the gas-phase dissociation PCl2(NEt2)⁺ → PCl2⁺ + NEt2; ωB97M-V//ωB97X-D3(BJ) (remark: not checked against measurements; the ion is at best metastable); dissociation energy at 0 K 3.18 eV
dysprosium-doped HfO2 in the polar Pca2_1 phase, Dy on 6.25% of cation sites with compensating V_O on 1.56% of O sites, mechanically free, single SQS configuration Hf30Dy2O63, uniform polarization flip, spacer layers turn polar and polar layers turn into spacers; PBEsol (remark: not checked against measurements); energy of the polarization-reversed state with respect to the starting state, for a fixed dopant arrangement 16.9 meV per formula unit; P_sp (half the switching charge along c) 49.2 μC/cm2
α-cristobalite SiO2(101) with 4.9 single silanols per nm², Zr atom (in C4H14N3Zr; bonded to 3 N, and to 2 O of the surface) of the adsorbed product of the step O-Zr(NMe2)3* + NH3 → O-Zr(NH2)(NMe2)2* + HNMe2 (earlier: Zr(NMe2)4 binds at O-H and loses NMe2 as HNMe2), coverage 0.61 per nm²; PBEsol ΔSCF on r2SCAN+rVV10 geometries (remark: its lab check passed, but had no case like this; its calibration, in a metal, may not carry over; the product may have lower forms; less sure for a transition metal in a compound); Zr 3d5/2 BE (vs. E_vac of the adsorbate-free surface, one-point calibration to experiment) 185.93 eV
Hf0.5Zr0.5O2 (Pca2₁) doped with Ce at 6.25% of the cation sublattice, lattice-matched to the polar phase's (001) plane under +1% biaxial strain, own minimum-energy orientation, cation disorder from a single Hf15Zr15Ce2O64 SQS; HSE06 on r2SCAN+rVV10 geometries (remark: not checked against measurements); energy relative to the polar orthorhombic Pca2_1 film -4.1 meV per formula unit
gaseous Zr(NMe2)(OH), name: (dimethylamido)(hydroxo)zirconium; binary-encounter-Bethe (BEB) theory on Hartree-Fock orbitals with an ωB97M-V threshold (remark: not checked against measurements; Hartree-Fock's electronic state may differ from DFT's; a ground state's spin is unsure; spin-contaminated); electron-impact total ionization cross section (TICS) at 50 eV 14.1 Å²; electron-impact total ionization cross section (TICS) at 70 eV 14.8 Å²; electron-impact total ionization cross section (TICS) at 100 eV 14.3 Å²; electron-impact total ionization cross section (TICS) at 200 eV 11.3 Å²; electron-impact total ionization cross section (TICS) at 500 eV 6.68 Å²; electron-impact total ionization cross section (TICS) at 1000 eV 4.06 Å²
vacuum-separated Hf0.5Zr0.5O2 (011) slab containing 8 cation layers and constructed from the monoclinic structure (space group P21/c), alternating Hf and Zr planes, bare surfaces; r2SCAN+rVV10 (remark: not checked against measurements); bond length averaged over cation layer 1 as counted from each of the two surfaces 2.069 Å; bond length averaged over cation layer 2 as counted from each of the two surfaces 2.128 Å; bond length averaged over cation layer 3 as counted from each of the two surfaces 2.131 Å; bond length averaged over cation layer 4 as counted from each of the two surfaces 2.136 Å
reaction MoOCl4(g) + SiH3N(CH3)2(g) → MoO(N(CH3)2)Cl3(g) + SiH3Cl(g); PBE0-D3(BJ)//ωB97X-D3(BJ) (remark: not checked against measurements); enthalpy of activation at 298 K (singlet pathway, from separated reactants) 15.6 kJ/mol
Nb(110) at a terrace loading of 7.3 F/nm², etch step *NbOF + *F → NbOF2(g) (the Nb is an adatom, and takes F from the terrace), 1.23 nm² supercell; r2SCAN+rVV10 (remark: not checked against measurements; the open-shell product is less sure); ΔE_rxn (to separated products) 4.59 eV; desorption energy of the gaseous reaction product 4.05 eV
pristine Ru(0001), methoxo(methyl)bis(methylcyclopentadienyl)hafnium adsorbed on a full inhibitor layer of 3-hexyne (bound by hexyne → C6H9* + ½ H2; 3.2 per nm²), supercell area 1.57 nm², p_gas = 10 Pa; transition-state theory on optB88-vdW//r2SCAN+rVV10 (remark: not checked against measurements; with estimated vibrations); lg θ_eq for molecular adsorption at 250 °C, with no reactions considered -6.8
B in place of one Si atom in the top plane of the Si/Ti-terminated C54-TiSi2(131) surface, indexed with a < b < c, B off-site after relaxation; rev-vdW-DF2 (remark: this method missed its lab check on pure metals); ΔE_sub (B from BH3(g) − 3/2 H2(g), Si to Si(s)) -0.14 eV; seg. energy (ref. like site at depth 4.6 Å, negative favors this site) -0.73 eV
(Mg, Si) co-doped layered hexagonal GaN with 25% Mg and 25% Si on the cation sites, layers held flat, zero external stress, random alloy modelled by one Ga24Mg12Si12N48 SQS; r2SCAN+rVV10; effective coordination number of Ga 3.9; average bond length l_av of Ga 1.959 Å; effective coordination number of Mg 4.6; average bond length l_av of Mg 2.087 Å; effective coordination number of Si 3.8; average bond length l_av of Si 1.796 Å
HfSiO4 with an amorphous structure, reaction Si-O + H2 → Si-H + H-O of one molecule with one Si-O bond, for one representative 1.62 Å Si–O bond, attacked Si coordinated by 4 O, leaving O by 2 Si, Si–O–Si angle 133°; r2SCAN on r2SCAN+rVV10 geometries (remark: not checked against measurements; a learned potential made the glass; the search is unsure in glasses with a metal); energy of the unreacted molecule adjacent to the bond vs. the isolated molecule and guest-free glass 0.02 eV